{"compound": "BaRh2Ge2", "space_group": "I4/mmm", "method": "DFT (PBEsol)", "D(E) averaged from about 0.4 eV below to about 0.4 eV above EF [states/eV per atom]": 0.360}
{"compound": "Ba4Sr4Ca5", "space_group": "P-1", "system": "neutral Ca antisite on the Ba site (CaBa), simulation box of 26 atoms", "method": "DFT (r2SCAN)", "D(E) averaged from about 0.4 eV below to about 0.4 eV above EF [states/eV per atom]": 1.345}
{"compound": "Ta2WB6", "space_group": "R-3m", "method": "DFT (PBEsol)", "atomic volume [Å³ per atom]": 9}
{"compound": "L12 FePd3", "space_group": "Pm-3m", "system": "Bi substituting for Fe, 1 in 8", "method": "r²SCAN+rVV10", "D(E) averaged from about 0.4 eV below to about 0.4 eV above EF [states/eV per atom]": 0.692, "spin polarisation of the electronic states near the Fermi level [%]": -41.24, "M_tot per cell [μ_B]": 31.54, "highest spin moment of any atom [μ_B]": 3.614}